Calculations on MnSnO3(OH) in Cc with r2SCAN+rVV10 yield an E_form of -1.80 eV/atom.
Calculations on Th₃Rh₃Bi₄ in I4̄3d, #220 with DFT (PBE) yield a theoretical density of 12.13 g/cc, a decomposition energy (negative if stable) of 42 meV/atom, a cohesive energy Ec of 5.34 eV/atom and a N(EF) of 1.02 per eV per atom.
With hybrid DFT (HSE06), we obtain for Ag₂MgSe₂ in P4̄2m, #111 a computed band gap of 1.23 eV.
Calculations on CoVO₃ in Pnma, #62 with r2SCAN+U yield a magnetization M of 0.00 μ_B/atom.
Calculations on AlVO₃ in R3c, #161 with r2SCAN+U yield a V/N of 9.3 A^3/atom.
With DFT (PBE), we obtain for Rh4Te in P4/nmm an E_form of -0.01 eV/atom.
With DFT (r2SCAN), we obtain for CsCuBr₂ in Cmcm, #63 a theoretical density of 4.74 g/cc, a decomposition energy (negative if stable) of 42 meV/atom and a cohesive energy Ec of 2.99 eV/atom.
With DFT (PBE), we obtain for CeW₂B₆ in Immm, #71 a computed band gap of 0.00 eV.